Simulation summary

AK13 run on NaLi2Zr3Rh3Sn3 in Imm2, at 6 GPa finished: theoretical direct band gap = 1.534 eV
GW (G0W0 from r²SCAN) run on NaAg₂GaCl₆ in R3, at the lattice parameters of NaAg₂InCl₆ finished: theoretical direct band gap = 4.216 eV
r²SCAN0+SOC run on Tl2Ga2SSe3 in R3m finished: theoretical direct band gap = 1.389 eV
evGW0@r²SCAN run on Ba₅AsP₇ in Cm finished: theoretical direct band gap = 1.826 eV
HSE06 run on ZnHg₂TeSSe in P2₁ finished: theoretical direct band gap = 0.851 eV
r2SCAN run on ordered KMgAs₀.₅Sb₀.₅ in P4mm finished: theoretical direct band gap = 1.600 eV
HISS run on ordered Ga₀.₇₅Al₀.₂₅P₀.₅Sb₀.₅ in P3m1 (remark: doubtful) finished: theoretical direct band gap = 0.472 eV
r2SCAN run on Cu3N in Pm-3m, +0.8% biaxial strain in the (110) plane finished: theoretical direct band gap = 0.815 eV; vs measured: Cu3N (Pm-3m): smallest direct gap = 2.22 eV (film, deposited at N2 flow ratio 0.7, 5.0 Pa, Tauc plot)
PBEsol0 run on CaB₂C₂ in I4/mcm finished: theoretical direct band gap = 2.308 eV
HSE06+D3(BJ) run on SbSeBr in P3m1, at the lattice parameters of SbSeCl finished: theoretical direct band gap = 1.070 eV
HISS+SOC run on ordered K₀.₅Rb₀.₅CaAs₀.₅Sb₀.₅ in P4mm finished: theoretical direct band gap = 2.108 eV
HISS run on Hf2SnS2Se4 in P3m1, +1.5% biaxial strain in the (0001) plane finished: theoretical direct band gap = 2.417 eV
LDA run on LiMgInO3 in Imm2 finished: theoretical direct band gap = 2.826 eV
PBEsol run on ordered Ge₀.₇₅Si₀.₂₅ in P3m1 (remark: doubtful: the gap is so narrow that the bands may be crossed or inverted) finished: theoretical direct band gap = 0.051 eV
HISS run on YScIn₂N₄ in P4mm, (001) plane strained biaxially by -2% finished: theoretical direct band gap = 2.244 eV, strain energy per atom = 11.04 meV per atom, mean biaxial stress (tension positive) = -7.232 GPa
rVV10 run on TlHSe in P1̄ finished: theoretical direct band gap = 0.401 eV